{"formula": "HfGeO4", "sg": "I41/a", "case": "+2.25% shear strain between [110] and [001]", "xc": "hybrid DFT (HSE06)", "calculated energy band gap [eV]": 6.26}
{"formula": "Fe2Sn", "sg": "P-3m1", "xc": "DFT (r2SCAN)", "calculated energy band gap [eV]": 0.00}
{"formula": "NbV2Sb", "sg": "Ama2", "xc": "DFT (r2SCAN)", "calculated energy band gap [eV]": 0.00}
{"formula": "NaLaIn2I6", "sg": "R3", "case": "uniaxially strained by -3% along [0001]", "xc": "SCAN", "calculated energy band gap [eV]": 3.04}
{"formula": "PtBiSe", "sg": "Pmn21", "xc": "DFT (PBEsol)", "calculated energy band gap [eV]": 0.00, "observed": "PtBiSe (pyrite type): band gap = 0 eV (a metal, no gap)"}
{"formula": "ordered GaTe0.5S0.5", "sg": "P-3m1", "case": "P-3m1 ordering, 17% unlike pairs", "xc": "GW (G0W0 from r2SCAN)", "calculated energy band gap [eV]": 0.99}
{"formula": "CeIn2", "sg": "Cmmm", "xc": "GAM", "calculated energy band gap [eV]": 0.00}
{"formula": "double perovskite LiLa2TaO6", "case": "at 3 GPa", "xc": "hybrid DFT (HSE06)", "calculated energy band gap [eV]": 5.66}
{"formula": "TiSn3Se8", "case": "2D sheet, -0.75% in-plane uniaxial strain perpendicular to the shortest lattice vector", "xc": "hybrid DFT (HSE06)", "calculated energy band gap [eV]": 0.60}
{"formula": "TaPtNi2", "sg": "P4/mmm", "xc": "hybrid DFT (HSE06)", "calculated energy band gap [eV]": 0.00}
{"formula": "phenacite-type trigermanium tetranitride", "case": "+1% (11-20) biaxial strain", "xc": "hybrid DFT (HSE06)", "calculated energy band gap [eV]": 3.71}
{"formula": "Sr2OTe", "sg": "P4/nmm", "case": "at 4 GPa", "xc": "hybrid DFT (HSE06)", "calculated energy band gap [eV]": 2.66}